| Formula | Symmetry | System | Theory | Remark | Result |
|---|---|---|---|---|---|
| Ti2SnN | P63/mmc | Pb substituting for Sn, 1 in 8 | PBEsol | - | density of states within about 0.4 eV of the Fermi level 0.639 states/eV per atom |
| cubic V3Co | Pm-3n, #223 | Ge replacing vanadium (Ge_{V}), 1 in 24 | PBEsol | - | density of states within about 0.4 eV of the Fermi level 1.001 states/eV per atom |
| monoclinic Sc4BBrCl4 | C2/m, #12 | - | r2SCAN | - | density of states within about 0.4 eV of the Fermi level 0.374 states/eV per atom |
| monoclinic Y3GeTe2 | C2/m, #12 | - | vdW-DF3-opt1 | - | density of states within about 0.4 eV of the Fermi level 0.356 states/eV per atom |
| A15 Mo3Sn | Pm-3n | As substituting for Sn, 12.5% As | PBEsol | - | density of states within about 0.4 eV of the Fermi level 0.575 states/eV per atom |
| monoclinic Co4CuAl5 | C2/m, #12 | - | LDA | - | density of states within about 0.4 eV of the Fermi level 0.535 states/eV per atom |
| trigonal Au4In3Sn3 | P3m1, #156 | Cu replacing Au (Cu_{Au}) (site 1 of 4), 1 in 12 | optB88-vdW | - | density of states within about 0.4 eV of the Fermi level 0.367 states/eV per atom |
| trigonal Zr2O | P312, #149 | - | r2SCAN | - | density of states within about 0.4 eV of the Fermi level 0.408 states/eV per atom |
| Ag3Cu2InSn2 | Pm | Au substituting for Ag (next to 2 Ag, 4 Cu, 2 In and 3 Sn), 1 in 12 | r2SCAN | - | density of states within about 0.4 eV of the Fermi level 0.309 states/eV per atom |
| L12 TiIr3 | Pm-3m, #221 | Mn replacing Ti (Mn_{Ti}), 1 in 8 | HSEsol | - | density of states within about 0.4 eV of the Fermi level 0.566 states/eV per atom; spin polarisation near the Fermi level 12.18 %; net spin moment of the cell 2.707 μB; largest spin moment on one atom 3.985 μB |
| orthorhombic Co5Al3 | Cmmm, #65 | - | SOGGA11 | - | density of states within about 0.4 eV of the Fermi level 0.949 states/eV per atom; spin polarisation near the Fermi level -36.45 %; largest spin moment on one atom 1.456 μB |
| trigonal SrMgCu2Si2 | P-3m1, #164 | - | PBEsol | - | density of states within about 0.4 eV of the Fermi level 0.396 states/eV per atom |
| rhombohedral ordered Hf0.5Zr0.5Ge | R-3m, #166 | neutral Zr vacancy (V_{Zr}), 28-atom cell | vdW-DF3-opt1 | - | density of states within about 0.4 eV of the Fermi level 0.369 states/eV per atom |
| tetragonal Sc2ZnAl | P4/mmm, #123 | Y replacing Sc (Y_{Sc}), 6.25% Y | OFR2 | - | density of states within about 0.4 eV of the Fermi level 0.606 states/eV per atom |
| rhombohedral Al4Zr2C5 | R-3m, #166 | Fe replacing Al (Fe_{Al}) (site 2 of 2), 1 in 12 | PBEsol | - | density of states within about 0.4 eV of the Fermi level 0.177 states/eV per atom |
| rhombohedral SnZnGe2O6 | R3, #146 | neutral O vacancy (V_{O}) (2-fold site), 40-atom cell | r2SCAN | - | density of states within about 0.4 eV of the Fermi level 0.002 states/eV per atom |
| NbPtSeSTe2 | - | two-dimensional crystal | r2SCAN | - | density of states within about 0.4 eV of the Fermi level 0.481 states/eV per atom; energy of mixing from NbPtSe2Te2 and NbPtS2Te2 as such sheets 3.584 meV/atom |
| trigonal Ti5NbAl2C4 | P3m1, #156 | neutral antisite Ti on the Al sublattice (Ti_{Al}) (next to 6 Al, 3 Nb and 3 Ti), 48-atom cell | r2SCAN+D3(BJ) | - | density of states within about 0.4 eV of the Fermi level 0.367 states/eV per atom |
| rhombohedral Ca5Y3S8 | R-3m, #166 | Hf replacing Ca (Hf_{Ca}) (site 1 of 3), 1 in 10 | SOGGA11 | - | density of states within about 0.4 eV of the Fermi level 0.340 states/eV per atom |
| trigonal YbCdGe | P31m, #157 | Hg replacing Cd (Hg_{Cd}), 1 in 9 | r2SCAN | doubtful: two programs disagree under PBEsol | density of states within about 0.4 eV of the Fermi level 3.108 states/eV per atom |
| orthorhombic PtNi2CuAl4 | Pmmm, #47 | Fe replacing Ni (Fe_{Ni}) (site 2 of 2), 1 in 8 | PBEsol | - | density of states within about 0.4 eV of the Fermi level 0.357 states/eV per atom; spin polarisation near the Fermi level 0.00 %; net spin moment of the cell 0.716 μB; largest spin moment on one atom 0.703 μB |
| MAX-phase Zr2InN | - | - | r2SCAN+SOC | - | density of states within about 0.4 eV of the Fermi level 0.390 states/eV per atom |
| ScTaCr4 | F-43m | neutral Sc vacancy, 24-atom cell | r2SCAN | - | density of states within about 0.4 eV of the Fermi level 0.987 states/eV per atom |
| tetragonal SrIrSi | P4/nmm, #129 | - | PBEsol | - | density of states within about 0.4 eV of the Fermi level 0.490 states/eV per atom |